rhombohedral MgB2GeO6 in R-3
functional: PBEsol
mh* (harmonic average over directions): 1.407 m_e
arithmetic mean of the Voigt and Reuss shear moduli: 100.3 GPa
VRH Young's modulus: 249.3 GPa
elastic stiffness c11: 392.5 GPa
elastic stiffness c12: 110.4 GPa